DFT results

* tetragonal ordered Mg₂Sn₀.₅Ge₀.₅ in P4/mmm: LDA energy of mixing from Mg2Ge and Mg2Sn in the Fm-3m structure 14.30 meV/atom